First-principles data

r²SCAN predicts that Cu2O4SiZn in No. 7 has a free energy of adsorbed OH of -0.12 eV.
r2SCAN+U predicts that Dy2FeAsO7 in Imma has a free energy of adsorbed OH of 1.48 eV, an overpotential of oxygen evolution of 0.99 V and a free energy of the step from OH to O of 2.22 eV.